Simulation summary

Compound, Case, Theory, Remark, Initial-state Zn 1s binding-energy shift (relative to its element's mean in the defect-free film) [eV], Initial-state Zn 1s binding-energy shift (relative to the same atom without the defect) [eV]
non-crystalline InGaZnO₄ formed by cooling at 270 kelvin per picosecond, "Zn atom (bonded to 4 O; to 5 O without the defect; 2.47 Å from the defect) at an O vacancy (charge +2; the missing O was bonded to 2 In, 1 Ga and 1 Zn; nearest metals In at 2.3 Å, Zn at 2.5 Å, In at 3.0 Å, Ga at 3.3 Å and Ga at 3.4 Å)", DFT-r2SCAN, "not checked against measurements; a learned potential made the glass; includes a lasting rearrangement of the glass; without the cell's charged background, about 0.2 eV higher per unit of positive charge; with the core hole its sign may differ", 0.86, 0.45